According to r2SCAN+rVV10, the etch step F(g) → F (on its neighbour Ge), with none of the surface's bonds parted, though Ge-Ge is stretched to 3.0 Å (the first reaction of F• near the Si-Ge back bond of (*Ge)2(*GeF)SiF) on Si0.5Ge0.5(100)-(2×1), with one F on each dimer atom (near the site: one Ge atom starts bonded to Si at 2.38, Ge at 2.44, Ge at 2.45, Ge at 2.45 Å, 1.22 nm² cell) (remark: its electronic state is in doubt; one random arrangement of the alloy) has a length of the Ge–F bond formed in the reaction, in the product geometry of 1.82 Å.